Calculated properties

ZnUBa2O6 (Fm-3m, no. 225) by HSE06 (remark: doubtful) -> directionally averaged hole effective mass (harmonic mean) 1.180 mₑ
Al3InAs2P2 (P3m1, no. 156), -1.5% uniaxial strain along [11-20], other dimensions held by OFR2 -> directionally averaged hole effective mass (harmonic mean) 0.349 mₑ, strain energy per atom 2.330 meV/atom, tension-positive uniaxial stress -2.064 GPa
Al3InSbAs3 (P3m1, no. 156) by WC -> directionally averaged hole effective mass (harmonic mean) 0.189 mₑ
Cd2PbSSe2 (Cm, no. 8), on the lattice of HgCd2SSe2 by TASK -> directionally averaged hole effective mass (harmonic mean) 1.000 mₑ
Zr2SrBaAs4O16 (C2/m, no. 12), +2.4% shear strain between [010] and [001] by r2SCAN (remark: doubtful) -> directionally averaged hole effective mass (harmonic mean) 4.146 mₑ
wurtzite cadmium selenide, +2.4% uniaxial strain along [1-100], other dimensions held by optB88-vdW -> directionally averaged hole effective mass (harmonic mean) 0.138 mₑ, strain energy per atom 3.301 meV/atom, tension-positive uniaxial stress 1.485 GPa; vs observed: unstrained CdSe (P63mc): hole mass 0.6 m_e
Mg2Pb4Se5Te (P-3m1, no. 164) by r2SCAN -> directionally averaged hole effective mass (harmonic mean) 0.174 mₑ, shear modulus (VRH average) 28.98 GPa, modulus of elasticity (Hill average) 73.58 GPa, c11 85.28 GPa, c12 33.55 GPa
Cs2NiBrCl5 (I4mm), +1.2% biaxial strain in the (001) plane by sX-LDA (remark: doubtful) -> directionally averaged hole effective mass (harmonic mean) 1.970 mₑ